Q: What does the study of doping limits (r²SCAN, against HSE06's band edges) give for In2MgGeN4 (space group I-42m)?
A: The n-type doping limit below the conduction-band bottom is -1.16 eV and the p-type doping limit above the valence-band top is 1.32 eV.